Computed values

## GaAlTe₃ in Cc, (010) slab, 18.9 Å thick film
DFT (PBEsol) results
surface energy: 0.38 J/m2